Simulation summary

With r2SCAN, we obtain for ThGa in Pnma (-1.5% uniaxial strain along [001]) a D(E) averaged from about 0.4 eV below to about 0.4 eV above E_F of 0.830 states/eV per atom, an energy difference ΔE with respect to the unstrained lattice of 2.159 meV atom⁻¹ and a σ_uniaxial (tensile > 0) of -1.790 GPa.